DFT results

zinc-blende manganese selenide (space group F-43m, cubic)
functional: r2SCAN+rVV10 with the gap of HSE06, with independent particles
film extinction coefficient at 193 nm: 1.04
film RI at 193 nm: 2.06

Fe4Ni3 (space group P-1)
functional: r2SCAN, with independent particles
film extinction coefficient at 193 nm: 1.64
film RI at 193 nm: 1.08
thickness needed to block 193 nm light to OD 3: 68 nm

InSb3O6 (space group P21, monoclinic)
functional: r2SCAN+rVV10 with the gap of HSE06, with independent particles
film extinction coefficient at 193 nm: 1.11
film RI at 193 nm: 2.15

Re2AgB3 (space group P-3m1, trigonal)
functional: r2SCAN+rVV10, with independent particles
film extinction coefficient at 193 nm: 2.14
film RI at 193 nm: 2.02
thickness needed to block 193 nm light to OD 3: 49 nm

Hf3ReRh2 (space group P4/mmm, tetragonal)
functional: r2SCAN, with independent particles
film extinction coefficient at 193 nm: 2.68
film RI at 193 nm: 1.91
thickness needed to block 193 nm light to OD 3: 39 nm

TaV3O8 (space group Immm, orthorhombic)
functional: r2SCAN+U with the gap of HSE06, with independent particles
film extinction coefficient at 193 nm: 1.01
film RI at 193 nm: 2.20

BaMg(TeO3)2 (space group Pa-3, cubic)
functional: r2SCAN with the gap of HSE06, with independent particles
film extinction coefficient at 193 nm: 0.91
film RI at 193 nm: 1.69

alpha-silicon nitride (space group P31c, trigonal)
functional: r2SCAN with the gap of HSE06, with independent particles
film extinction coefficient at 193 nm: 0.01
film RI at 193 nm: 2.36